BiSc<sub>2</sub>S (R-3m, No. 166), (11-20) surface plane, 3.8 Å film by PBEsol -> E<sub>surf</sub> 0.8 J/m²
Au<sub>5</sub>Ta (C2/m, No. 12) by SCAN+rVV10 -> DOS near E<sub>F</sub> (about ±0.2 eV) 0.427 states/eV per atom
Al<sub>2</sub>WTi<sub>4</sub>C<sub>3</sub> (R3m, No. 160), neutral vacant Ti site (site 3 of 4), 40-atom cell by r2SCAN+SOC -> DOS near E<sub>F</sub> (about ±0.4 eV) 0.451 states/eV per atom
ordered Hg<sub>0.125</sub>Zn<sub>0.875</sub>Se (Pm, No. 6), neutral vacant Zn site (site 7 of 7), 32-atom cell by r2SCAN+D4 -> calculated maximum gap around the Fermi energy 1.411 eV, calculated HOMO-LUMO gap 0.000 eV
InAuHf (Cmcm, No. 63), (001) surface plane, 6.8 Å film by HSE06 (remark: doubtful: it includes the strain energy of another functional's geometry) -> E<sub>surf</sub> 1.3 J/m²
Ir<sub>2</sub>S<sub>3</sub> (iridium(III) sulfide) (Pbcn, No. 60) by PBEsol -> average volume per atom 15 A^3/atom
Au<sub>3</sub>Sr<sub>7</sub> (P6<sub>3</sub>mc, No. 186), Ba replacing Sr (site 1 of 3), 3.57% Ba by r2SCAN -> DOS near E<sub>F</sub> (about ±0.4 eV) 0.792 states/eV per atom
FeCu<sub>2</sub>GeSe<sub>4</sub> (Fmm2, No. 42), Al replacing Ge, 1 in 4 by PBEsol -> substitution energy -1.3 eV
ordered In<sub>0.6</sub>Al<sub>0.4</sub>N (R-3m, No. 166), neutral In on the Al site, 70-atom cell by r2SCAN+SOC -> calculated maximum gap around the Fermi energy 1.907 eV, calculated HOMO-LUMO gap 1.907 eV; vs experiment: In0.6Al0.4N (alloy, P63mc): optical gap 2.3 eV (film, 298 K, apparent gap, high residual carrier concentration, optical transmittance)
Al<sub>2</sub>Hf<sub>3</sub> (P4<sub>2</sub>/mnm, No. 136), (100) surface plane, 7.5 Å film by r2SCAN+SOC -> DOS near E<sub>F</sub> (about ±0.2 eV) 1.016 states/eV per atom
NbTiSe (P4/nmm, No. 129), free-standing 2D crystal, 2 layers by HSE06+D3(BJ) -> calculated energy band gap 0.0 eV
InNb<sub>4</sub>C<sub>2</sub>P (P-6m2, No. 187) by SOGGA -> DOS near E<sub>F</sub> (about ±0.4 eV) 0.391 states/eV per atom
SnNiTi<sub>10</sub>Sb<sub>4</sub> (C2, No. 5) by r2SCAN -> cell parameter a 11.69 Å, cell parameter along the b axis 10.46 Å, c 5.210 Å
Y<sub>2</sub>SrF<sub>8</sub> (C2, No. 5), (001) surface plane, 15.4 Å film by TM -> VBM depth below vacuum 8.0 eV
Y2N (I41/amd) by r2SCAN -> density 5.098 g/cm³, mean nearest-neighbor separation 2.425 Å, mean interatomic distance between nitrogen and its 6 nearest neighbouring atoms 2.439 Å
Ba6PtS5 (C2/m) by PBEsol -> Voigt–Reuss–Hill shear modulus 25.01 GPa, polycrystalline Young's modulus (Hill) 63.43 GPa, Voigt-Reuss-Hill Poisson ratio ν<sub>VRH</sub> 0.268, aggregate compressional wave velocity V<sub>P</sub> 3.909 km s⁻¹, transverse acoustic velocity v<sub>T</sub> in polycrystalline form 2.200 km s⁻¹